compound	case	functional	remark	O 1s binding energy shift in the initial-state approximation, relative to the O mean in the pristine film [eV]	change in the atom's initial-state O 1s binding energy on introducing the defect [eV]
low-density amorphous InGaZnO<sub>4</sub> (5.53 g/cm³)	O atom (bonded to 2 In, 1 Ga and 1 Zn; 3.69 Å from the defect) at an O vacancy (charge +2; the missing O was bonded to 1 In, 1 Ga and 2 Zn; nearest metals Ga at 2.4 Å, In at 2.5 Å, Zn at 2.5 Å, Zn at 2.8 Å and Ga at 3.2 Å)	DFT (r2SCAN)	not checked against measurements; a learned potential made the glass; without the cell's charged background, about 0.2 eV higher per unit of positive charge; with the core hole its sign may differ	0.63	0.20